DFT results

- bcc W(110)/C/bcc W(110) junction with 12.3 C atoms per nm², layers listed bottom to top, close-packed directions aligned: r2SCAN (remark: this method missed its lab check; an idealized interface; the parted faces rebuild) work of separation (at the weakest cut) 5.14 J/m²